Simulation summary

At the BEEF-vdW level, MgCu2O3 (Pmmn) shows a mean density of states in a window of roughly ±0.4 eV centred on E_F of 0.361 states/eV per atom.
According to PET-MAD-S 1.6 (machine-learned potential), a neutral vacancy on the barium sublattice in BaScAuSe3 (P2_1/m) (24-site supercell, all Δμ = 0 relative to the elemental phases) has an E_form of 5.46 eV.
At the DFT-r2SCAN level, the (10-10) face of Y3IrAg2 (P-3m1) (17.1-Å-thick slab) shows an average nearest-neighbor distance ⟨d_NN⟩ of 2.965 Å, a distance between the top and bottom atomic planes of the slab of 15.68 Å and a minimum atomic pair distance r_min of 2.836 Å.
At the MACE-MPA-0 (machine-learned potential) level, lead at the silicon position in tetragonal yttrium disilicide (1/20 substitution) shows a ΔE_sub of 1.97 eV.
At the DD-RSH-CAM level, chlorine at the bromine position (site 2 of 2) in Ca4PAsBr2 (P2/m) (1/8 substitution) shows a computed largest spacing between adjacent energy levels near the Fermi level of 2.600 eV and a computed ε(lowest unoccupied) − ε(highest occupied) of 2.600 eV.
According to PET-OMat-S (machine-learned potential), sulfur at the tellurium position (site 1 of 6) in TiMo3Se2Te6 (P3m1) (1/18 substitution) (remark: doubtful: it includes the strain energy of another functional's geometry) has a ΔE_sub of -0.82 eV.
According to AM05, the (11-20) surface of KCdBiCl6 (P312) (3.5 Å film) (remark: doubtful: it includes the strain energy of another functional's geometry) has a γ_surf of 0.18 J/m^2.
At the DFT-PBEsol level, tungsten at the vanadium position in sulvanite-type copper vanadium telluride (P-43m) (1/4 substitution) shows a ΔE_sub of 1.80 eV.
At the DFT-PBEsol level, a neutral vacancy on the niobium sublattice in HfTa2NbC4 (Pmm2) (calculated in a cell of 32 atoms) (remark: doubtful) shows a mean density of states in a window of roughly ±0.4 eV centred on E_F of 0.271 states/eV per atom.
According to DFT-r2SCAN, K2PdO2 (Cmc2_1) has an a-axis length of 3.134 Å, a lattice parameter b of 11.04 Å and a unit cell dimension c of 9.545 Å.
According to DFT (LDA), neutral antimony on the indium site (site 1 of 3) in In3Al3P5Sb (Cm) (36-site supercell, all Δμ = 0 relative to the elemental phases) (remark: doubtful: it includes the strain energy of another functional's geometry) has an E_form of 1.60 eV.
According to r²SCAN+D3(BJ)-ATM, a 2D sheet of InGeS3 (C2/m) (1-layer) has a conduction band minimum below the vacuum level of 4.67 eV.
According to r²SCAN+rVV10, the (010) face of V3Mo (Immm) (12.8-Å-thick slab) has a computed E_gap of 0.00 eV.
According to DFT-PBEsol, Cr2CoGe (F-43m) (remark: doubtful) has a volume per atom of 11.5 Å3/atom.
According to DFT-r2SCAN, Mg2Ge2SbAs2P (C2) has a hole effective mass m_h* harmonically averaged over directions of 0.198 m₀, a G_H of 27.89 GPa, a Young's modulus E in the Hill approximation of 72.15 GPa, a ΔE_mix vs. I212121 MgGeSbAs and I212121 MgGeAsP of 0.781 meV atom⁻¹, an isotropic Poisson ratio (VRH) of 0.293 and an isotropic aggregate V_P of 4.854 km s⁻¹.
According to DFT-PBEsol, the (11-20) surface of KCd2Zn2As3 (R-3m) (10.5 Å film) has a γ_surf of 0.47 J/m^2.
At the DFT-r2SCAN level, a neutral vacancy on the manganese sublattice in CsLiMnTe2 (I-4m2) (calculated in a cell of 45 atoms) (remark: not the ground state) shows a computed largest spacing between adjacent energy levels near the Fermi level of 1.350 eV and a computed ε(lowest unoccupied) − ε(highest occupied) of 0.000 eV.
At the PET-OMat-S (machine-learned potential) level, Mn substituting for Ir in NaPbIrH6 (F-43m) (1 in 4) shows a ΔE_sub of 2.10 eV.
At the r²SCAN+D4 level, boron at the carbon position in BaCF (C2/m) (1/8 substitution) shows a computed largest spacing between adjacent energy levels near the Fermi level of 1.774 eV and a computed ε(lowest unoccupied) − ε(highest occupied) of 1.774 eV.
At the DFT-HSE06 level, the (10-10) face of Rb2CdSnCl6 (R-3) (6.6-Å-thick slab) shows a computed minimum direct band gap of 3.623 eV.
According to DFT-r2SCAN, Fe4PdPtB4 (P4/m) has a K_0 of 214 GPa.
At the DFT-HSE06 level, Mn2CrGeN (I4/mcm) shows a mean density of states in a window of roughly ±0.2 eV centred on E_F of 0.242 states/eV per atom, an electron spin polarization in an energy window around E_F of -22.99 % and a maximum atom-resolved spin moment of 2.983 Bohr magnetons.
At the HSE06+D3(BJ) level, a 2D sheet of Hf4Se5Te3 (Pm) (2 layers thick) (remark: doubtful: this k-mesh is coarse for a metal) shows a conduction band minimum below the vacuum level of 4.89 eV.
At the DFT (LDA) level, the (10-10) face of Nb2Ru (P-3m1) (3.9-Å-thick slab) shows a computed E_gap of 0.00 eV.